First-principles data

## GdAgS2 (space group R3m), -2.4% biaxial strain in the (0001) plane
DFT-PBE results
strain component in the direction normal to (0001): 3.496 %

## titanium niobium aluminum carbide (TiNbAlC) (space group P-6m2), +1% (0001) biaxial strain
DFT-PBEsol results
strain component in the direction normal to (0001): -0.685 %

## In6GaTe6Se (space group R3m), -1% (0001) biaxial strain
DFT-PBEsol results
strain component in the direction normal to (0001): 1.119 %

## aluminum hafnium zirconium carbide (Al4HfZrC5) (space group R3m), -2.4% (0001) biaxial strain
DFT-PBEsol results
strain component in the direction normal to (0001): 1.094 %